Formula; Space group; System; Functional; Remark; Result
ZnS; F-43m; perfect 60° dislocation, Burgers vector 1/2⟨110⟩, line along ⟨110⟩, glide plane (111), core structure: glide set, with a 5/7 ring and a single period, dipole array with cores 19 Å apart; dielectric-dependent r²SCAN hybrid on r²SCAN geometries; not checked against measurements; average dislocation energy per unit length for the sulfur and zinc cores, core and elastic terms included 1.090 eV/Å
cubic silicon carbide; F-43m; perfect 0° (screw) dislocation, b = 1/2⟨110⟩, ξ ∥ ⟨110⟩, most favourable core geometry identified, periodic array of dipoles with cores spaced 15 Å; dielectric-dependent r²SCAN hybrid on r²SCAN geometries; "not checked against measurements; a split core, whose energy depends on the cell; the lowest core is split in two, so its energy depends on the cell"; line energy of the dislocation, sum of core energy and elastic strain energy 2.007 eV/Å
Ta; Im-3m; ⟨100⟩ edge dislocation, Burgers vector ⟨100⟩, line along ⟨011⟩, glide plane (011), dipole array with cores 23 Å apart; RPBE on PBEsol geometries; not checked against measurements; line energy of the dislocation, sum of core energy and elastic strain energy 1.416 eV/Å
cubic aluminum phosphide; F-43m; Shockley partial of 90° character, Burgers vector 1/6⟨112⟩, line along ⟨110⟩, glide plane (111), core structure: glide set, with the single-period reconstruction, dipole array with cores 19 Å apart; dielectric-dependent r²SCAN hybrid on r²SCAN geometries; "not checked against measurements; the cell has little or no gap, so it may not be converged"; total energy per unit length of dislocation line, E_core + E_el + E_SF, Al/P core average 0.752 eV/Å
ZnO; P63mc; Frank–Shockley partial, Burgers vector 1/6⟨2-203⟩, line along ⟨11-20⟩, fault plane (0001), lowest core structure found, dipole array with cores 13 Å apart; dielectric-dependent r²SCAN hybrid on r²SCAN geometries; not checked against measurements; total energy per unit length of dislocation line, E_core + E_el + E_SF, O/Zn core average 1.251 eV/Å
cubic carbon; Fd-3m; perfect 0° (screw) dislocation, Burgers vector 1/2⟨110⟩, line along ⟨110⟩, core structure: glide set, reconstructed with a double period, dipole array with cores 12 Å apart; HSE06 on r²SCAN geometries; not checked against measurements; line energy of the dislocation, sum of core energy and elastic strain energy 3.419 eV/Å
cubic cadmium telluride; F-43m; Shockley partial of 30° character, b = 1/6⟨112⟩, ξ ∥ ⟨110⟩, (111) glide plane, most favourable core geometry identified, periodic array of dipoles with cores spaced 22 Å; HSE06 on r²SCAN geometries; not checked against measurements; total energy per unit length of dislocation line, E_core + E_el + E_SF, Cd/Te core average 0.206 eV/Å
cubic zinc selenide; F-43m; perfect dislocation with an angle of 60° between Burgers vector and line direction, b = 1/2⟨110⟩, ξ ∥ ⟨110⟩, (111) glide plane, most favourable core geometry identified, periodic array of dipoles with cores spaced 19 Å; r2SCAN; "not checked against measurements; the cell has little or no gap, so it may not be converged; a split core, whose energy depends on the cell"; average dislocation energy per unit length for the selenium and zinc cores, core and elastic terms included 0.765 eV/Å
cubic germanium; Fd-3m; Shockley partial of 30° character, Burgers vector 1/6⟨112⟩, line along ⟨110⟩, glide plane (111), core structure: glide set, with its core atoms paired along the line, dipole array with cores 19 Å apart; dielectric-dependent r²SCAN hybrid on r²SCAN geometries; not checked against measurements; E_core + E_el + E_SF per unit length of dislocation 0.396 eV/Å
hexagonal aluminum nitride; P6_3mc; mixed threading dislocation, 1/3⟨11-23⟩ dislocation on (1-100), line parallel to [0001], energetically preferred core among those found, dipole separation 17 Å; dielectric-dependent r²SCAN hybrid on r²SCAN geometries; "not checked against measurements; a split core, whose energy depends on the cell; the lowest core is split in two, so its energy depends on the cell"; dislocation line energy (core + elastic), average of two unlike cores 4.455 eV/Å
cubic boron arsenide; F-43m; perfect 0° (screw) dislocation, Burgers vector 1/2⟨110⟩, line along ⟨110⟩, core structure: shuffle set, in the middle of a six-membered ring, dipole array with cores 17 Å apart; dielectric-dependent r²SCAN hybrid on r²SCAN geometries; not checked against measurements; line energy of the dislocation, sum of core energy and elastic strain energy 1.792 eV/Å